Calculated properties

Compound	Symmetry	System	Method	Result
Eu2CN2Cl2(010)	C2/m, no. 12	slab thickness = 10.3 Å	PBEsol	IP 2.24 eV
HfTiVTa2C5	Pm, no. 6	-	HSE06	electronic density of states near the Fermi level (within about 0.4 eV) 0.242 states/eV per atom; excess enthalpy over a mechanical mixture of R3m Ti2VTa2C5 and R3m Hf2VTa2C5 14.72 meV per atom